Computed values

formula & case & method & transverse strain in the plane [%] \\
\hline
NaSbSeTe & isolated sheet, uniaxial ε = -1.2% along the shortest lattice translation & DFT-PBEsol & 0.629 \\
HfS$_{2}$SnTe$_{2}$ & isolated sheet, +1.5% in-plane uniaxial strain perpendicular to the shortest lattice vector & DFT-PBEsol & -0.505 \\
GeS$_{2}$Se$_{2}$Sn & isolated sheet, uniaxial ε = -1.2% along the shortest lattice translation & DFT-r2SCAN & 0.324 \\
IInTe & isolated sheet, uniaxial ε = +0.75% along the shortest lattice translation & DFT-PBE & -0.201 \\
S$_{3}$SeW$_{2}$ & isolated sheet, uniaxial ε = -1.5% along the shortest lattice translation & DFT (LDA) & 0.287 \\
Bi$_{4}$GeSnTe$_{8}$ & isolated sheet, uniaxial ε = -1% along the shortest lattice translation & DFT-PBEsol & 0.240 \\
S$_{2}$Se$_{2}$TaW & isolated sheet, +1.6% in-plane uniaxial strain perpendicular to the shortest lattice vector & DFT-PBEsol & -0.360 \\
BrNSn$_{2}$ & isolated sheet, +1.6% in-plane uniaxial strain perpendicular to the shortest lattice vector & DFT-PBE & -0.381 \\
Bi$_{2}$Br$_{3}$I$_{3}$ & isolated sheet, +2.4% in-plane uniaxial strain perpendicular to the shortest lattice vector & DFT-PBE & -0.936 \\
Sb4S3SeTe2 & sheet, -1.2% uniaxial strain in its plane, at right angles to a shortest lattice vector & DFT-PBEsol & 0.341 \\
GeBiSbTe4 & 2D sheet, uniaxial strain ε_yy = +2%, y in-plane and ⊥ shortest lattice vector & DFT-PBE & -0.372 \\
In$_{2}$SSe & isolated sheet, +2% in-plane uniaxial strain perpendicular to the shortest lattice vector & DFT-PBEsol & -0.537 \\
GeS$_{8}$Sn$_{3}$ & isolated sheet, uniaxial ε = +1% along the shortest lattice translation & DFT-PBEsol & -0.249 \\
PtS$_{2}$Se$_{2}$Sn & isolated sheet, +1% in-plane uniaxial strain perpendicular to the shortest lattice vector & DFT-r2SCAN & -0.199 \\
HfZrSe4 & sheet, +1% uniaxial strain along a shortest lattice vector & DFT (LDA) & -0.199 \\
BiTaSe$_{4}$ (bismuth tantalum selenide) & isolated sheet, -0.5% in-plane uniaxial strain perpendicular to the shortest lattice vector & DFT-PBE & 0.181 \\
NbWS2Se2 & sheet, -1% uniaxial strain along a shortest lattice vector & DFT-PBEsol & 0.247 \\
WNbTe4 & 2D sheet, uniaxial strain ε_yy = +1.5%, y in-plane and ⊥ shortest lattice vector & DFT-PBEsol & -0.463 \\
VSnSe$_{4}$ (vanadium tin selenide) & isolated sheet, -1% in-plane uniaxial strain perpendicular to the shortest lattice vector & DFT-PBEsol & 0.252 \\
TaMoSe4 & sheet, +2% uniaxial strain in its plane, at right angles to a shortest lattice vector & DFT-r2SCAN & -0.478 \\
PtS$_{2}$Se$_{2}$Zr & isolated sheet, uniaxial ε = +3% along the shortest lattice translation & DFT-r2SCAN & -0.751 \\
GeSb$_{4}$SnTe$_{8}$ & isolated sheet, +0.8% in-plane uniaxial strain perpendicular to the shortest lattice vector & DFT-PBE & -0.206 \\
Bi$_{4}$SeTe$_{5}$ & isolated sheet, uniaxial ε = +1% along the shortest lattice translation & DFT-PBE & -0.260 \\
Br$_{3}$ClFeMg & isolated sheet, +4% in-plane uniaxial strain perpendicular to the shortest lattice vector & DFT-PBEsol & -0.902 \\